DFT results

Calculations on atomic O on the stepped Rh(211) surface (1.4 O atoms/nm², most stable site) with rev-vdW-DF2 yield a maximum host-atom displacement of 0.12 Å and an elastic energy of the host crystal of 0.16 eV.
With rev-vdW-DF2, we obtain for the saddle point for P migration into the Si-terminated (10-12) surface of TaSi2 (P areal density 1.0 × 10¹⁴ cm⁻², lowest-energy subsurface site no deeper than 2.15 Å ↔ lowest-energy site at 2.15–4.3 Å depth) (remark: the saddle leads to a state with a displaced host atom) a maximum host-atom displacement of 0.87 Å and an elastic energy of the host crystal of 4.31 eV.
With rev-vdW-DF2, we obtain for an adsorbed O atom on ZrSi2(021) with Si termination (axes c < a < b, the most weakly bound atom of an adsorbed layer of 9.8 O atoms/nm² (6 per cell), with the others left on the surface, most stable site) a maximal host-lattice displacement u_max produced jointly by all O atoms in the cell of 0.97 Å and a substrate distortion energy E_dist per cell from all oxygen atoms combined of 2.24 eV.
With rev-vdW-DF2, we obtain for an adsorbed Cl atom on CoSi2(110) with mixed Co–Si termination (Cl at its most stable site, 1.2 atoms/nm²) a maximum host-atom displacement of 0.14 Å and an elastic energy of the host crystal of 0.13 eV.
Calculations on the transition state for diffusion of N into the Al/Rh-terminated RhAl(110) surface (the most weakly bound atom of an adsorbed layer of 5.3 N atoms/nm² (4 per cell), with the others left on the surface, between its most stable site on the surface and that up to 2.15 Å deep) with rev-vdW-DF2 (remark: the highest saddle may be that of a move along the surface) yield a maximal host-lattice displacement u_max produced jointly by all N atoms in the cell of 0.65 Å and a substrate distortion energy E_dist per cell from all nitrogen atoms combined of 1.69 eV.
With rev-vdW-DF2, we obtain for O at a subsurface interstitial site of Si-terminated Mo3Si(110) (10.3 O/nm² adlayer (7 per cell), weakest-bound atom placed in its most stable position 2.15 to 4.3 Å beneath the surface, all others adsorbed) a maximal host-lattice displacement u_max produced jointly by all O atoms in the cell of 0.43 Å and a substrate distortion energy E_dist per cell from all oxygen atoms combined of 2.33 eV.
Calculations on the transition state of fluorine in-diffusion at the (111) surface of palladium (the most weakly bound atom of an adsorbed layer of 5.0 F atoms/nm² (3 per cell), with the others left on the surface, between its most stable site on the surface and that 2.15 to 4.3 Å deep) with rev-vdW-DF2 (remark: the saddle leads to a state with a displaced host atom) yield a maximal host-lattice displacement u_max produced jointly by all F atoms in the cell of 2.66 Å and a substrate distortion energy E_dist per cell from all fluorine atoms combined of 2.55 eV.
Calculations on subsurface interstitial S under the Al-terminated Al3Ta(110) surface (1.4 S atoms/nm², most stable site 2.15 to 5 Å deep) with rev-vdW-DF2 (remark: metastable, as a structure with a displaced host atom lies over 1 eV lower) yield a maximum host-atom displacement of 0.64 Å and an elastic energy of the host crystal of 3.06 eV.
Calculations on the transition state for oxygen diffusion into stepped iridium(211) (11 O adatoms per cell (15.1 per nm²), the least tightly bound one between its lowest-energy adsorbed and absorbed (up to 2.15 Å deep) states, the rest staying on the surface) with rev-vdW-DF2 yield a maximal host-lattice displacement u_max produced jointly by all O atoms in the cell of 1.42 Å and a substrate distortion energy E_dist per cell from all oxygen atoms combined of 6.16 eV.
With rev-vdW-DF2, we obtain for subsurface interstitial F under the Si-terminated C49-TiSi2(021) surface (axes a < c < b, the most weakly bound atom of an adsorbed layer of 9.8 F atoms/nm² (8 per cell), with the others left on the surface, most stable site 2.37 to 4.73 Å deep) (remark: the real surface would probably be partly covered by its own adatoms) a maximal host-lattice displacement u_max produced jointly by all F atoms in the cell of 1.56 Å and a substrate distortion energy E_dist per cell from all fluorine atoms combined of 4.51 eV.
With rev-vdW-DF2, we obtain for interstitial O in the Ru(10-10) subsurface (weakest-bound O at 10.1 atoms/nm² (7/cell), most stable subsurface site at depth ≤ 2.15 Å, others still adsorbed) a maximal host-lattice displacement u_max produced jointly by all O atoms in the cell of 0.46 Å and a substrate distortion energy E_dist per cell from all oxygen atoms combined of 2.64 eV.
Calculations on the transition state for diffusion of B into the Ni-terminated δ-Ni2Si(100) surface (b<a<c, 1.9 B/nm², between the preferred site no deeper than 2.15 Å and the preferred site at 2.15–4.3 Å depth) with rev-vdW-DF2 (remark: a whole plane shifted sideways, so it may depend on the slab's size) yield a maximum host-atom displacement of 1.14 Å and an elastic energy of the host crystal of 1.68 eV.
With rev-vdW-DF2, we obtain for subsurface interstitial B under the W(110) surface (1.8 B atoms/nm², most stable site up to 2.15 Å deep) a maximum host-atom displacement of 0.79 Å and an elastic energy of the host crystal of 2.15 eV.
Calculations on the transition state for diffusion of O into the Ti(0001) surface (1.9 O atoms/nm², between its most stable site up to 2.15 Å deep and that 2.15 to 4.3 Å deep) with rev-vdW-DF2 (remark: magnetic, but relaxed without spin) yield a maximum host-atom displacement of 0.54 Å and an elastic energy of the host crystal of 1.00 eV.
With rev-vdW-DF2, we obtain for subsurface interstitial F under the Al-terminated γ-TiAl(110) surface (indices of the four-atom cell, the most weakly bound atom of an adsorbed layer of 10.2 F atoms/nm² (7 per cell), with the others left on the surface, most stable site 2.15 to 5 Å deep) a maximal host-lattice displacement u_max produced jointly by all F atoms in the cell of 0.84 Å and a substrate distortion energy E_dist per cell from all fluorine atoms combined of 3.22 eV.
With rev-vdW-DF2, we obtain for the transition state for diffusion of B into the Cu(110) surface (1.8 B atoms/nm², between its most stable site up to 2.15 Å deep and that 2.15 to 4.3 Å deep) a maximum host-atom displacement of 1.12 Å and an elastic energy of the host crystal of 1.51 eV.
With rev-vdW-DF2, we obtain for N at a subsurface interstitial site of Si-terminated IrSi(011) (b shortest, c longest (b < a < c), N layer of 5.1 nm⁻², 4 per cell, least tightly bound atom in the most stable site between 2.15 and 4.3 Å below the surface, with the others still on the surface) (remark: the layer reconstructs the surface, and other reconstructions may be lower; a whole plane shifted sideways, so it may depend on the slab's size) a maximal host-lattice displacement u_max produced jointly by all N atoms in the cell of 1.33 Å and a substrate distortion energy E_dist per cell from all nitrogen atoms combined of 4.95 eV.
With rev-vdW-DF2, we obtain for the transition state for diffusion of N into the ferromagnetic Ni(111) surface (the most weakly bound atom of an adsorbed layer of 4.2 N atoms/nm² (2 per cell), with the others left on the surface, between its most stable site on the surface and that up to 2.15 Å deep) (remark: the saddle leads to a state with another adatom moved) a maximal host-lattice displacement u_max produced jointly by all N atoms in the cell of 0.98 Å and a substrate distortion energy E_dist per cell from all nitrogen atoms combined of 1.71 eV.
Calculations on an adsorbed F atom on NiAl(100) with Al termination (least tightly bound of 7 adsorbed F per cell (10.6 per nm²), on its energetically most favorable site, with the others kept on the surface) with rev-vdW-DF2 (remark: metastable, as a structure with a displaced host atom lies lower) yield a maximal host-lattice displacement u_max produced jointly by all F atoms in the cell of 0.71 Å and a substrate distortion energy E_dist per cell from all fluorine atoms combined of 0.62 eV.
Calculations on the transition state for diffusion of O into the Si-terminated tetragonal MoSi2(112) surface (8 O adatoms per cell (9.7 per nm²), the least tightly bound one between its lowest-energy adsorbed and absorbed (up to 2.15 Å deep) states, the rest staying on the surface) with rev-vdW-DF2 (remark: the layer reconstructs the surface, and other reconstructions may be lower) yield a maximal host-lattice displacement u_max produced jointly by all O atoms in the cell of 1.82 Å and a substrate distortion energy E_dist per cell from all oxygen atoms combined of 5.39 eV.